- Zr<sub>2</sub>CN (Pmmn, no. 59): HSE (remark: doubtful: it includes the strain energy of another functional's geometry) formation energy -1.49 eV atom⁻¹